Task: estimate the r2SCAN on HSE06 geometries result for Fe on Si's site in diamond cubic Si [Fd-3m] (charge -1, spin 5/2, about Td symmetry, nucleus: Si with 3 Si at 2.34 Å and 1 Fe at 2.39 Å, 2.39 Å from the atom with the most spin, mean of 4 alike).
Answer: net spin within the atom's Voronoi cell 0.136 electrons